Computed values

According to DFT-PBEsol, CoAgCuPd (P3m1) (+2.4% biaxial strain in the (0001) plane) has a strain component in the direction normal to (0001) of -2.090 %.

At the DFT-PBE level, YGdO2 (No. 160) (+2% biaxial strain in the (0001) plane) shows a strain component in the direction normal to (0001) of -1.362 %.

According to r²SCAN+D3(BJ), ZrHf2S3Se3 (No. 156) (+1.5% biaxial strain in the (0001) plane) has a strain component in the direction normal to (0001) of -0.742 %.

According to DFT-PBE, AlN (+2% biaxial strain in the (0001) plane) has a strain component in the direction normal to (0001) of -1.150 %.

According to DFT-PBEsol, Ta2WMo2C5 (P3m1) (+1% biaxial strain in the (0001) plane) has a strain component in the direction normal to (0001) of -0.389 %.

According to r²SCAN+D3(BJ), TiHfS4 (No. 164) (+1% biaxial strain in the (0001) plane) has a strain component in the direction normal to (0001) of -0.438 %.

At the DFT-PBE level, hcp Ir (P63/mmc) (-2% biaxial strain in the (0001) plane) shows a strain component in the direction normal to (0001) of 1.762 %.

According to DFT-PBEsol, GeSi2 (No. 164) (+1% biaxial strain in the (0001) plane) has a strain component in the direction normal to (0001) of -0.405 %.